crystal; space group; case; theory; volume [Å³ per atom]
PtLi2C2; P-3m1, trigonal; -0.5% uniaxial strain along [11-20]; r2SCAN; 13.3